Calculated properties

We ran transition-state theory on r²SCAN+rVV10 (no better than guessing on published processes) on the initial uptake of tricarbonyl(trimethylenemethane)ruthenium after the inhibitor aniline (100 Pa; a full layer wherever it stays) on bare Ru(0001) versus amorphous Si3N4 with 4.3 F and 4.3 NH per nm² (precursor partial pressure 10 Pa) (remark: this method missed its lab check on sticking probabilities; first steps on ideal surfaces, not a film's selectivity; one patch of a glass that a learned potential made; the limits are for a further step that takes 1 s or no time; the slab has a lower form; this approach missed its lab check on selectivity; uptake on Ru(0001) may be too high; uptake on fluorinated Si3N4 may be too low) and found that its lower limit of log10 of the uptake rate on Ru(0001) over that on fluorinated Si3N4 (250 °C) is 12.9, its lower limit of log10 of the uptake rate on Ru(0001) over that on fluorinated Si3N4 (350 °C) is 11.6, its upper limit of log10 of the uptake rate on Ru(0001) over that on fluorinated Si3N4 (250 °C) is 15.1 and its upper limit of log10 of the uptake rate on Ru(0001) over that on fluorinated Si3N4 (350 °C) is 14.3.
We ran harmonic transition-state theory on RPBE//rev-vdW-DF2 on the reaction PF3* → PF2* + F* on Al-terminated RuAl(100) (remark: the saddle has no imaginary mode on a rigid slab) and found that its log10 of the backward rate constant in site⁻¹ s⁻¹ at 300 °C and unit coverages is 6.6 and its base-10 logarithm of the reactive sticking coefficient at 300 °C is 0.0.
When rock salt GaN with Zn on 4.17% of the cation sites and Hf on 4.17% of the cation sites (stress-free, one quasi-random Ga44Zn2Hf2N48 cell) is calculated with HSE06 on r²SCAN+rVV10 geometries (remark: this method missed its lab check), the computed bandgap energy (counting any defect levels) is 1.84 eV.
When the N + Ga system (two neutral atoms in free space) (lowest state found, φ defined by V(r) = (Z_1Z_2e²/4πε_0r)φ(r)) is calculated with scalar-relativistic r²SCAN (remark: not checked against measurements), the φ(r = 0.4 Å) is 0.110, the φ(r = 0.45 Å) is 0.0868, the φ(r = 0.5 Å) is 0.0689, the φ(r = 0.6 Å) is 0.0448, the φ(r = 0.7 Å) is 0.0302 and the φ(r = 0.8 Å) is 0.0207.
We ran transition-state theory on rev-vdW-DF2//r²SCAN+rVV10 on ZrCl4 adsorbed on a-SiO2 (4.1 OH/nm²) (cell footprint 1.45 nm²) (remark: not checked against measurements; one patch of a glass that a learned potential made; the slab has a lower form) and found that its Arrhenius Ea for molecular desorption at 250 °C is 0.93 eV, its log10 of the molecular desorption rate constant in s⁻¹ at 150 °C is 6.3, its log10 of the molecular desorption rate constant in s⁻¹ at 250 °C is 8.4, its log10 of the molecular desorption rate constant in s⁻¹ at 350 °C is 9.9 and its log10 of the molecular desorption rate constant in s⁻¹ at 450 °C is 10.9.
When acetylacetone (enol) adsorbed on hydroxylated anatase TiO2(001), with 4.7 terminal OH per nm² (molecularly adsorbed at 0.78 per nm²) is calculated with RPA+rSE@PBEsol//r²SCAN+rVV10 (remark: not checked against measurements; the real surface's reconstruction is left out), the Ead (negative values indicate attraction to the surface) is -1.12 eV.
When the surface reaction CCHCHCCCHCC_ads → CCHCHCCCHC_ads + C_ads over Ir(211) is calculated with rev-vdW-DF2 (remark: not checked against measurements), the reaction energy with each species adsorbed separately is -0.10 eV.
We ran CCSD(T)//PBE0-D3(BJ) on the gas-phase reaction ReBr(CO)5 → Re(CO)5 + Br and found that its BDE at 298 K is 319.1 kJ/mol.
When a free-standing (101) film of 5 cation layers cut from tetragonal (P42/nmc) ZrO2 (indexed on a 3.6 × 3.6 × 5.2 Å cell, at +1.5% biaxial strain, bare) is calculated with r²SCAN on r²SCAN+rVV10 geometries (remark: not checked against measurements; it may have no barrier to the lower form; only metastable), the surface energy per unit area (mean of both faces, relative to the equally strained crystal) is 1.31 J/m^2, the relative energy (unstrained monoclinic P21/c bulk taken as zero) is 468.9 meV per cation and the magnitude of the vacuum-level offset between the two faces is 0.01 eV.
When an O atom (neighbours Ga at 1.84 Å (which has 4 O), Ga at 1.86 Å (4 O), Ga at 2.03 Å (5 O); 2.8 Å from the defect) at interstitial H (charge -1; as H on metal; nearest metals Ga at 1.6 Å, Zn at 1.8 Å, Ga at 2.9 Å, Ga at 3.2 Å and Zn at 3.2 Å) in amorphous Ga-Zn-O with Ga:Zn = 2:1 is calculated with HSE06 ΔSCF on r²SCAN geometries (remark: not checked against measurements; a learned potential made the glass; usually not the lowest form at this charge; includes a lasting rearrangement of the glass; without the cell's charged background, about 0.2 eV higher per unit of positive charge), the core-electron binding energy shift ΔCEBE of O 1s from the O mean in the defect-free film is 0.26 eV.
We ran LAK on r²SCAN geometries on Si (Fd-3m) with As on 3.12% of the Si sites (1.5×10²¹ cm⁻³) (periodic array of neutral dopants, at the undoped r2SCAN lattice, no spin-orbit coupling) (remark: the same calculation in HSE06 missed its lab check) and found that its computed band gap change of the undoped host at the same electron concentration in a jellium background is -0.009 eV, its electron effective mass from the plasma frequency (undoped host in jellium, same n) is 0.388 m0 and its unscreened ωp of the jellium-compensated pristine host at equal electron concentration is 2.35 eV.
We ran r2SCAN meta-GGA on Cl on O's site in amorphous In-Ga-Zn oxide (In:Ga:Zn = 1:3:2) (at an O site originally bonded to Ga at 1.84 Å, Ga at 1.85 Å, Zn at 1.99 Å) (remark: a learned potential made the glass; not checked against measurements; one site in one model; includes a lasting rearrangement of the glass) and found that its charge-state transition level (+/-) under the CBM is -0.37 eV.
We ran B2GP-PLYP-D3(BJ)//ωB97X-D3(BJ) on gaseous AlMe3(OMe2) (name: (dimethyl ether)trimethylaluminium) (remark: not checked against measurements) and found that its vertical IE is 8.88 eV, its ionization energy (adiabatic) is 7.76 eV, its adiabatic electron affinity (anion is a weakly bound complex of fragments) is 0.64 eV and its anion vertical detachment energy (anion consists of loosely bound fragments) is 4.13 eV.
When Al,W-codoped polar orthorhombic ZrO2 (Pca2₁) with 6.25% Al and 3.12% W on the cation sites (zero pressure, one Zr29Al2WO64 SQS) is calculated with r2SCAN meta-GGA, the tr(ε^S)/3 (static, relative) is 29.6, the clamped static relative permittivity along a (long axis) is 20.8, the static relative permittivity εr along the b axis at constant strain is 31.3 and the εc at fixed strain (static, polar axis) is 36.8.
When CHCCHCHCCH(ads) → CHCCHCHCC(ads) + H(ads) on the Mo(111) surface is calculated with harmonic transition-state theory on optB88-vdW//rev-vdW-DF2 (remark: the same calculation in rev-vdW-DF2 missed its lab check on barriers), the log10 k_fwd (s⁻¹) at 200 °C is 8.0, the log10 k_fwd (s⁻¹) at 300 °C is 8.9, the log10 k_fwd (s⁻¹) at 400 °C is 9.6, the log10 of the backward rate constant in site⁻¹ s⁻¹ at 300 °C and unit coverages is 5.5 and the base-10 logarithm of the reactive sticking coefficient at 300 °C is 0.0.
When an N atom (in C4H12N2Ti; bonded to 2 C and Ti, and to Ru of the surface) of the adsorbed product of the step Ti(NMe2)3* → Ti(NMe2)2* + NMe2* (earlier: Ti(NMe2)4 dissociates at its bond to NMe2) on bare Ru(0001) (coverage 0.99 per nm²) is calculated with RPBE ΔSCF on r²SCAN+rVV10 geometries (remark: its lab check passed, but had no case like this; the product may have lower forms), the nitrogen 1s electron binding energy below the Fermi level after calibration against a single experimental peak is 398.37 eV.
We ran ωB97M-V//ωB97X-D3(BJ) on the gas-phase dissociative ionization e⁻ + AlH2(SMe) → AlH(SMe) + H⁺ + 2 e⁻ (remark: not checked against measurements) and found that its reaction threshold energy from thermochemistry at 0 K is 17.08 eV.
We ran rev-vdW-DF2 on an antiparallel SnS2 homobilayer switching from AbC AcB to AbC BaC stacking by interlayer sliding (out-of-plane pressure of 1 GPa, stacking labeled bottom to top, anions in uppercase) (remark: not checked against measurements; sensitive to the choice of valence shells) and found that its energy barrier to lateral sliding of the layers is 29.56 meV per unit cell, its barrier height per unit area along the sliding path is 2.526 meV/Å² and its interlayer shear strength is 601 MPa.
When the gas-phase dissociation Ta(NtBu)(NH2)2 → Ta(NtBu)(NH2) + NH2 is calculated with B2GP-PLYP-D3(BJ)//ωB97X-D3(BJ) (remark: not checked against measurements; spin-contaminated), the energy required to break the bond at T = 0 K is 4.57 eV.
We ran rev-vdW-DF2 on Ta_Ir in IrAl(110) (Al/Ir-terminated, site depth 2.3 Å) (remark: this method missed its lab check on pure metals) and found that its energy to replace one iridium atom with tantalum using the elemental solids as reservoirs is 1.53 eV and its ΔE_seg (this site minus the equivalent site at 4.4 Å depth) is -1.36 eV.
When the reaction C2H5* → C2H4* + H* on Si-terminated TiSi(210) (axes b < c < a) is calculated with RPBE//rev-vdW-DF2 (remark: not checked against measurements), the reaction energy with each species adsorbed separately is 0.59 eV.
When Ru at an interstitial site (Ru_i) in o-HfO2 (space group Pca2_1) is calculated with DD-RSH-CAM (remark: a lower state may be missing; a further charge may be stable; this method missed its lab check), the lowest thermodynamically stable charge state is -2 e.
When the fcc Cu(111) / bcc Mo(110) junction (layer sequence from the bottom, lattice-matched with 10:8 surface cells, maximum strain of 0.9%, close-packed rows rotated 6° from the crystal below, about 50% of atoms randomly exchanged between the two boundary planes, most stable of 3 small samples) is calculated with r2SCAN meta-GGA (remark: the mixing is imposed, and needn't be stable), the net sheet charge density of the lower Cu (Bader partitioning) is -5.1 e/nm² and the top Mo net Bader charge per unit interface area is 5.1 e/nm².
When tetragonal (P42/nmc) HfO2 with Gd on 12.5% of the cation sites, Ge on 6.25% of the cation sites and compensating vacancies on 3.12% of the O sites (stress-free, one quasi-random Hf26Gd4Ge2O62 cell) is calculated with r2SCAN meta-GGA (remark: the same calculation in r2SCAN+rVV10 missed its lab check; the tetragonal cell is distorted, and is tetragonal only on average), the tr(ε^S)/3 (static, relative) is 33.9, the minimum principal static dielectric constant (clamped, constant strain) is 25.8, the ε2^S (static, ε1^S ≤ ε2^S ≤ ε3^S, principal values) is 33.8 and the largest eigenvalue of the static dielectric tensor at fixed strain is 42.1.